Computed values

rhombohedral Cu2Ni3Ru2 (space group R-3m) by GGA-PBEsol => bulk modulus B0 225 GPa
monoclinic Ni3La2Si2(001) surface (space group C2/m), 11.9-Å-thick slab by r²SCAN => surface energy σ 1.42 J m⁻²
orthorhombic ZnCa2BaSe4 (space group Cmcm), neutral Se-site vacancy (next to 4 Ca), periodic cell with 32 atoms by r2SCANh (remark: doubtful: the moment doesn't fit the electron count, so bands are partly filled on this k-mesh) => calculated largest spacing between adjacent energy levels near the Fermi level 1.599 eV, calculated occupied-unoccupied gap 0.000 eV, net spin magnetic moment per cell 0.750 μB, maximum spin magnetic moment on a single atom 0.028 μB
CaPdNiP2 (space group I-4m2) by r²SCAN => average DOS within approximately ±0.2 eV of the Fermi level 0.413 states/eV per atom
hexagonal Sn2Cu2Pd (space group P-6m2), Zn on the Pd site, site fraction 1/6 by HSE06 => average DOS within approximately ±0.4 eV of the Fermi level 0.275 states/eV per atom
Y2Ni4AlSi3 (space group P-4m2) by GGA-PBEsol => average DOS within approximately ±0.4 eV of the Fermi level 0.594 states/eV per atom
alpha-MoNiO4, Mn on the Ni site (site 1 of 2), site fraction 1/4 by PBEsol+DMFT => maximum PM-phase persistent d-shell moment 4.721 μB, largest unscreened (instantaneous) d-shell local moment 4.750 μB
MgCu2Zn4 (space group R-3m) by SevenNet-0 (machine-learned potential) => elastic constant C11 120.4 GPa, elastic constant C12 76.88 GPa, elastic constant C13 53.58 GPa, elastic constant C33 88.48 GPa, elastic constant C44 6.03 GPa